Computed values

DFT-PBEsol gives Ga$_{3}$Co$_{4}$Mn (space group R-3m, #166) (ε$_{biax}$ = -3.6% in the (0001) plane) a magnetic moment of 0.55 μB per atom.

PBEsol+SOC predicts that CrLi$_{2}$OCl$_{5}$ (space group Cm, #8) has a largest spin moment on one atom of 1.013 μB and a largest orbital moment on one atom, in size of 0.013 μB.

MACE-MPA-0 (machine-learned potential) gives RuNiCaSi$_{2}$ (space group I-4m2, #119) (lattice parameters set to CaPdRuSi$_{2}$ values) (remark: without LO-TO splitting) a highest zone-center phonon of 307 cm⁻¹.

HSE06+D3(BJ) predicts that Al3VO4Cl4 (space group Fmm2) (remark: doubtful) has an electron effective mass of 4.57 electron masses.

SevenNet-l3i5+D3(BJ) (machine-learned potential) gives RbTaOI2Br2 (space group C2, monoclinic) a bulk modulus of 18 GPa.

DFT (r2SCAN) gives 3R-InCuO$_{2}$ (under uniaxial strain of +1.5% in the [11-20] direction) a lowest optical phonon at the zone centre (negative if imaginary) of 127.1 cm⁻¹.

hybrid DFT (HSE06) gives InZn$_{3}$LaBa (space group P3m1, #156) a lowest optical phonon at the zone centre (negative if imaginary) of 40.82 cm⁻¹.

DFT (r2SCAN) predicts that Al$_{2}$GaInN$_{4}$ (space group Amm2, #38) has a density of 5.154 g/cm³, a mean distance to the nearest neighbour of 1.928 Å, a lattice constant a of 3.219 Å, a lattice constant b of 6.457 Å, a lattice constant c of 9.133 Å and a mean distance from the N site to its 4 nearest neighbours of 1.978 Å.

HSE12 predicts that NiPt$_{2}$Co (space group P2/m, #10) has a bulk modulus of 204 GPa.

DFT (r2SCAN) gives ZnPdAgMg (space group F-43m, #216) (lattice parameters set to MgRhPdZn values) a density of states within about 0.2 eV of the Fermi level of 0.290 states/eV per atom, a mean Fermi velocity of 11.87 10⁵ m/s, a Drude plasma energy (mean over directions) of 8.996 eV and a resistivity times mean free path, ρλ (mean over directions) of 7.618 10⁻¹⁶ Ω m².

DFT (r2SCAN) predicts that wolframite-type TaScO$_{4}$ (space group P2/c, #13) (ε = -3% along [010], all other strain components zero) has a calculated band gap of 4.71 eV.

evGW@r2SCAN gives Al$_{2}$InP$_{2}$As (space group I-4m2, #119) (ε$_{biax}$ = -3% in the (110) plane) a calculated band gap of 1.95 eV.

mBJ predicts that ZnMg$_{6}$Se$_{3}$Te$_{4}$ (space group R3m, #160) has a hole mass (harmonic mean over directions) of 0.596 m_e.

RS-DDH predicts that CdTe (under uniaxial strain of +2% in the [001] direction) has a calculated band gap of 1.25 eV. Measurements on unstrained CdTe (F-43m) find a band gap of 1.44 eV (298 K).

BEEF-vdW gives TiV2CN2 (space group P3m1) (on the lattice of TiW2CN2) a magnetic moment of 0.24 μB per atom.

r2SCAN+SOC predicts that Sn5Pb3Si2 (space group Cm) (on the lattice of Sn5Ge3Si2) has a density of states within about 0.2 eV of the Fermi level of 0.068 states/eV per atom.

DFT (LDA) gives VCuAuAgTe$_{4}$ (space group P222, #16) (remark: doubtful: it includes the strain energy of another functional's geometry) a formation energy of -0.12 eV per atom.

MACE-MPA-0 (machine-learned potential) gives Mo$_{2}$HfSi$_{2}$C$_{5}$ (space group P3m1, #156) (remark: without LO-TO splitting) a highest zone-center phonon of 669 cm⁻¹.

MS-PBEl gives CdMg$_{2}$S$_{2}$Se (space group Cmc2$_{1}$, #36) a formation energy of -1.16 eV per atom.

HSEsol gives Cu$_{2}$GeSSe$_{2}$ (space group Imm2, #44) a volume of 19.9 Å³ per atom.

rVV10 gives HfZrSe3Te (space group P3m1) (-2.25% uniaxial strain along [1-100], other dimensions held) (remark: without LO-TO splitting) a highest zone-center phonon of 242 cm⁻¹.

hybrid DFT (HSE06) predicts that RbScO2 (space group P63/mmc) (at 3 GPa) (remark: without LO-TO splitting) has a highest zone-center phonon of 624 cm⁻¹.

DFT (LDA) gives BaSbAs (space group Amm2, #38) a calculated band gap of 0.00 eV.

DFT-PBEsol gives Mn2FeSi (space group P4/mmm) an elastic constant C12 of 150.2 GPa, an elastic constant C13 of 202.0 GPa, an elastic constant C33 of 346.2 GPa, an elastic constant C44 of 189.9 GPa, a largest spin moment on one atom of 2.025 μB and a Poisson's ratio (Hill average) of 0.290.

DFT (r2SCAN) predicts that GaMo$_{2}$Ta (space group P4/mmm, #123) has a phonon-limited resistivity at 300 K of 25.5 μΩ cm.

DD-r2SCANH gives Hf$_{2}$Sc$_{2}$O$_{7}$ (space group C2/m, #12) a calculated band gap of 7.27 eV.

DFT (r2SCAN) predicts that Ni4Al3Ge (space group Im-3m) has a formation energy of -0.52 eV per atom.

DFT (r2SCAN) gives Na1 Rb1 S4 Sb2 (space group C2) an electron effective mass of 0.50 electron masses.

PET-MAD-S 1.6 (machine-learned potential) predicts that PtNb (space group Amm2, #38) has a volume of 16.6 Å³ per atom.

DFT (r2SCAN) predicts that AlCuBr$_{4}$ (space group I-4, #82) has a lattice constant a of 5.792 Å, a lattice constant c of 10.56 Å, a density of 3.845 g/cm³ and a mean distance to the nearest neighbour of 2.342 Å.

DFT-PBEsol gives Cu$_{3}$Pd$_{2}$ (space group C2/m, #12) a phonon-limited resistivity at 300 K of 2.8 μΩ cm.

DFT (LDA) gives Rh6SnSb (space group Fm-3m) a calculated band gap of 0.00 eV.